Calculated properties

Crystal  Case  Method  Minimum bond length d$_{min}$(C–F) [Å]  Maximum bond length d$_{max}$(C–F) [Å]  C-H bond distance [Å]  Shortest C–C bond length [Å]  d$_{max}$(C–C bond) [Å]
gaseous CHF2CF2CHF2⁺  doublet, cation of: 1,1,2,2,3,3-hexafluoropropane  ωB97X-D3(BJ)  1.278  1.339  1.100  1.561  2.043
gaseous CF3CHFCHF2⁺  doublet, cation of: 1,1,1,2,3,3-hexafluoropropane  ωB97X-D3(BJ)  1.277  1.328  1.098  1.546  2.049